DFT results

DFT-HSE06 run on cubic zinc sulfide finished: magnetization M = 0.00 μB/atom
DFT-r2SCAN run on SrCu2Ga8 (I4/mmm) finished: magnetization M = 0.00 μB/atom
r²SCAN+U run on FeAlF5 (Immm, #71) finished: magnetization M = 0.00 μB/atom
DFT-r2SCAN run on pyrochlore-type nickel trifluoride finished: magnetization M = 0.25 μB/atom